DFT results

compound	space group	case	method	result
Ag2MnCoO4	P-3m1	1 + 1 superlattice	PBEsol	D_calc 7.475 g/cm³; mean nearest-neighbour (NN) spacing 1.968 Å; unit cell dimension a 2.836 Å; cell parameter along the c axis 12.55 Å; mean Co–neighbor distance (6 nearest neighbors) 1.893 Å; mean Mn–neighbor distance (6 nearest neighbors) 1.931 Å
ordered Sn₀.₅Ge₀.₅Se	Cm, monoclinic	-	PBE	D_calc 5.628 g/cm³; mean nearest-neighbour (NN) spacing 2.739 Å; unit cell dimension a 7.401 Å; unit-cell parameter b 4.115 Å; cell parameter along the c axis 7.149 Å; cell angle beta (conventional cell) 108.8 °
Hg2Zn2TeSSe2	R3m	1 + 1 superlattice	PBEsol	D_calc 6.778 g/cm³; mean nearest-neighbour (NN) spacing 2.493 Å; unit cell dimension a 4.173 Å; cell parameter along the c axis 41.40 Å; mean S–neighbor distance (4 nearest neighbors) 2.496 Å; mean Te–neighbor distance (4 nearest neighbors) 2.720 Å
ordered MgSe₀.₅S₀.₅	P4/mmm, tetragonal	(3,3) superlattice	r²SCAN	D_calc 3.492 g/cm³; mean nearest-neighbour (NN) spacing 2.603 Å; unit cell dimension a 3.775 Å; cell parameter along the c axis 15.98 Å; mean Se–neighbor distance (6 nearest neighbors) 2.697 Å; mean S–neighbor distance (6 nearest neighbors) 2.638 Å
ordered Cd₀.₅Hg₀.₅O	P4/mmm, tetragonal	(3,3) superlattice	PBEsol	D_calc 10.58 g/cm³; mean nearest-neighbour (NN) spacing 2.346 Å; unit cell dimension a 3.340 Å; cell parameter along the c axis 14.56 Å; mean Cd–neighbor distance (6 nearest neighbors) 2.358 Å; mean Hg–neighbor distance (6 nearest neighbors) 2.410 Å
V₃Mn₃SnPb	P3m1, trigonal	(2,2) superlattice	PBEsol	D_calc 9.247 g/cm³; mean nearest-neighbour (NN) spacing 2.523 Å; unit cell dimension a 5.591 Å; cell parameter along the c axis 8.538 Å; mean Sn–neighbor distance (12 nearest neighbors) 2.797 Å; mean Pb–neighbor distance (12 nearest neighbors) 2.814 Å
La₃Lu	Imm2, orthorhombic	-	r²SCAN	D_calc 6.867 g/cm³; mean nearest-neighbour (NN) spacing 3.586 Å; unit cell dimension a 3.767 Å; unit-cell parameter b 11.86 Å; cell parameter along the c axis 6.407 Å; mean Lu–neighbor distance (12 nearest neighbors) 3.685 Å
InGaP2	Pca21	2 + 2 superlattice	PBE	D_calc 4.362 g/cm³; mean nearest-neighbour (NN) spacing 2.430 Å; unit cell dimension a 6.980 Å; unit-cell parameter b 8.117 Å; cell parameter along the c axis 6.625 Å; mean In–neighbor distance (4 nearest neighbors) 2.567 Å
Y₂TaNbO₈	P1, triclinic	(2,2) superlattice	PBE	D_calc 6.607 g/cm³; mean nearest-neighbour (NN) spacing 2.031 Å; unit cell dimension a 5.210 Å; unit-cell parameter b 5.417 Å; cell parameter along the c axis 10.43 Å; mean Nb–neighbor distance (7 nearest neighbors) 2.082 Å
CuAu-ordered Al₀.₅Ga₀.₅As	-	-	PBEsol	D_calc 4.486 g/cm³; mean nearest-neighbour (NN) spacing 2.456 Å; unit cell dimension a 4.014 Å; cell parameter along the c axis 5.664 Å; mean Al–neighbor distance (4 nearest neighbors) 2.456 Å
TiNbC	P3m1, trigonal	-	PBE	D_calc 6.232 g/cm³; mean nearest-neighbour (NN) spacing 2.153 Å; unit cell dimension a 3.085 Å; cell parameter along the c axis 4.938 Å; mean Ti–neighbor distance (3 nearest neighbors) 2.138 Å
Mn2Cu2Cd2AlIn	P4mm	2 + 2 superlattice	PBEsol	D_calc 8.230 g/cm³; mean nearest-neighbour (NN) spacing 2.687 Å; unit cell dimension a 2.921 Å; cell parameter along the c axis 28.55 Å; mean Al–neighbor distance (12 nearest neighbors) 2.677 Å; mean In–neighbor distance (12 nearest neighbors) 2.830 Å